First-principles data

Within ωB97M-V//r2SCAN+rVV10, Ta(NtBu)(NEt2)3 adsorbed on β-Si3N4(0001) with 6.0 F and 6.0 NH per nm² (coverage 0.67 per nm², intact) (remark: not checked against measurements) is found to have an energy of adsorption, negative when adsorption is favorable of -1.02 eV. the fragmentation of an isolated Mo(O2CH)2 molecule into Mo(O2CH)⁻ and O2CH upon electron attachment was studied in B2GP-PLYP-D3(BJ)//ωB97X-D3(BJ) (remark: not checked against measurements; a ground state's spin is unsure), where its thermodynamic energy threshold E_thr at 0 K equals 4.71 eV.